Simulation summary

The band of the bend of OH bonded to Si (the higher in wavenumber of 2 such; 2 modes per cell) at the reacting site before the step O-H* + O-MoCl4* → (O)2MoCl3* + HCl (earlier: MoCl5 binds at O-H and loses Cl as HCl) on amorphous SiO2 with a surface OH density of 4.1 nm⁻² (1.5 nm² supercell) was studied in rev-vdW-DF2 (remark: not checked against measurements; one small patch, and a learned potential made the glass), where its absolute IR intensity A per cell (E-field perpendicular to the surface) equals 30 km/mol. Within PBEsol ΔSCF on HSE06 geometries, an N atom (bonded to 1 H at 1.02 Å and 2 Si at 1.67 to 1.72 Å; 5.7 Å from the defect's centre; 1.5 Å into the amorphous Si3N4 from the interface) at an N vacancy (charge -1; 1.2 Å into the amorphous Si3N4 from the interface) in a stack of Si3N4/Si(111) interface (remark: atoms' shifts narrowly missed their lab check; one small model of the interface) is found to have a defect-induced shift in the N 1s binding energy of the same atom of -0.27 eV, an initial-state component of the N 1s CLS vs. the same atom in the defect-free cell of -0.26 eV and a final-state relaxation contribution to the N 1s BE shift vs. the same atom with no defect of -0.01 eV. Within optB86b-vdW on r2SCAN geometries, Mg on the Zr site in ZrSi2 (zirconium disilicide) in #63 (element-rich limits at μi = μi(pure element) or where a vacancy formation energy reaches zero, other compounds neglected) (remark: not checked against measurements) is found to have a defect formation energy of dissolved Mg, Zr-rich chemical potentials, bulk Mg reference of 2.76 eV and a defect formation energy of dissolved Mg, Si-rich chemical potentials, bulk Mg reference of 0.75 eV. Within r2SCAN+rVV10, one CO molecule in amorphous GeS2 (at one cell's bottleneck, centred 2.52 Å from the nearest atom of the undisturbed glass, closest contact C to S 2.91 Å) (remark: not checked against measurements; a learned potential made the glass; one of the path's saddles is unconfirmed, so the barrier may be too low) is found to have a permeation activation energy EP (maximum along the most favorable pathway through the glass, measured from the free gas) of 0.38 eV, an energy barrier for diffusion along the easiest path through the glass (highest point minus lowest-energy site) of 0.66 eV and a ZPE correction to the permeation barrier of 0.03 eV. The O vacancy adjacent to Ga on the Ge site in rutile germania (charge 0, spin 1/2, about Cs symmetry, nucleus: Ge with 5 O at 1.86 to 1.93 Å, with the most spin) was studied in hybrid DFT (HSE06) (remark: this charge is never the stable one; the isotropic part lacks core polarization), where its isotropic ⁷³Ge hyperfine constant equals -435 MHz and its ⁷³Ge anisotropic hf coupling A_aniso (A∥ = A_iso + 2A_aniso) equals -11.9 MHz. The removal of one surface atom as AlBr3(g) on AlN(10-10), with one NH2 on each top Al and one H on each top N, after replacing 6.5 NH2 per nm² by Br (0.93 nm² cell) was studied in RPBE//r2SCAN+rVV10 (remark: not checked against measurements; an upper bound), where its E_removal (easiest site found, any ligands from the surface) equals 2.14 eV. Within rev-vdW-DF2, the band of the bend of OH bonded to Ga (one mode per cell) at the reacting site after the step O-SiH2(NEt2)* + H2O → O-SiH2(OH)* + HNEt2 (earlier: SiH2(NEt2)2 binds at O-H and loses NEt2 as HNEt2) on amorphous InGaZnO4 with 6.9 OH per nm² (1.2 nm² cell) (remark: such values missed their lab check in r2SCAN+rVV10; one small patch, and a learned potential made the glass; the product may have lower forms) is found to have a harmonic vibrational wavenumber ν̃ of 825 cm⁻¹. Within DFT (r2SCAN), TaAl3 (tantalum trialuminide) in #139 (tI8 D0₂₂, shear loading on (001) toward [010], all other stresses relaxed) (remark: past the first instability in r2SCAN) is found to have a volume strain εV under 24.5% applied shear strain of 4.8 %, a volume strain εV under 28% applied shear strain of 6.1 %, a volume strain εV under 30% applied shear strain of 6.8 %, a volume strain εV under 31.5% applied shear strain of 7.3 % and a volume strain εV under 33.2% applied shear strain of 7.8 %. (V_N + F) near the interface of GaN(0001) with overlying Al2SiO5 (in the GaN, 0.8 Å away from interface 2 with Al2SiO5, nitrogen face (000-1)) was studied in hybrid DFT (HSE06) (remark: one site in one model; includes a wider rearrangement of the stack; not checked against measurements), where its reaction energy ΔE of passivation by atom exchange with F2 molecules, for a Fermi level in the middle of the GaN band gap (ΔE < 0 if exothermic) equals -4.51 eV and its reaction energy for defect + HF → passivated defect + 1/2 H2 (negative if exothermic), Fermi level at midgap of GaN equals -1.61 eV. the activated complex through which HI oxidatively adds to IrCl(CO)3 in the gas phase to yield IrHClI(CO)3 (along the singlet reaction coordinate) was studied in ωB97X-D3(BJ), where its bond-breaking I···H distance equals 1.84 Å, its Mayer bond order for the I-H bond being cleaved equals 0.58, its Ir-I distance (forming bond) equals 2.96 Å, its BO_Mayer(Ir–I) of the forming bond equals 0.33, its Ir-H distance (forming bond) equals 1.70 Å and its BO_Mayer(Ir–H) of the forming bond equals 0.41. Within r2SCAN+rVV10, the band of the bend of SH bonded to three Zn (the higher in wavenumber of 2 such; one mode per cell) at the reacting site after the step S-H* + HfCl4 → S-HfCl3* + HCl on zinc-blende ZnS(110) slab bearing two intact H2S, one SH and one H for every three surface Zn atoms (1.2 nm² supercell) (remark: not checked against measurements; the product may have lower forms) is found to have an absolute IR intensity A per cell (E-field perpendicular to the surface) of 1.3 km/mol. As at the Σ3 (111)[1-10] symmetric tilt grain boundary of bcc Mo (areal solute density 1/0.69 nm⁻²) was studied in DFT (r2SCAN) (remark: only its sign was checked against measurements), where its Rice-Wang strengthening energy per solute atom (positive = strengthening, negative = embrittling), solute left at its as-cleaved site equals -0.25 eV and its Δ(2γ_int), solute left at its as-cleaved site equals -0.06 J/m2. An O atom (of a hydroxyl; neighbours Zn at 1.98 Å (which has 4 O), Zn at 1.98 Å (4 O), Zn at 2.15 Å (5 O); H at 0.972 Å; 0.97 Å from the defect) at interstitial H (charge -1; as a hydroxyl; nearest metals Zn at 2.4 Å, Zn at 2.5 Å, Zn at 2.5 Å, Zn at 2.8 Å and Zn at 3.1 Å) in amorphous gallium-zinc oxide (1:5 Ga:Zn) was studied in r2SCAN ΔSCF (remark: a learned potential made the glass; it may ionize in a larger cell; metals trap two of the electrons, and in HSE06 such forms are almost never as stable as charge +1; without the cell's charged background, about 0.2 eV higher per unit of positive charge), where its ΔEB(O 1s) with respect to the pristine-film O average equals 1.13 eV. Within DFT-PBEsol, Mg on Ag's site next to a vacancy of Ag in Ag in Fm-3m (in the lowest form on its migration path) (remark: this method missed its lab check) is found to have an Ω_rel of -4.4 Å³. Within HSE06 on r2SCAN geometries, a recoiling P atom in InP in F-43m (bonded to 4 In, 144-atom cell at 0 K, kicked about 3° off [100], 52° from pointing at a bonded neighbour, on a line that passes 1.9 Å from the In atom 4.5 Å ahead, one trajectory after a recoil of 10.9 eV) (remark: not checked against measurements) is found to have a stored energy of the relaxed damage of 6.01 eV. on Rh(100), the step BHOC(CH3)(CHC(CH3)(O))(a) → acac(a) + BH(a) (acac: acetylacetonate) was studied in harmonic transition-state theory on RPBE//rev-vdW-DF2 (remark: a lower path, on which other bonds change too, may exist; the barrier may be far too high, as the path may not begin at the reactant's lowest pose; further bonds break past the saddle), where its log10(k_rev/s⁻¹) at 300 °C, per site at unit coverages equals 3.3.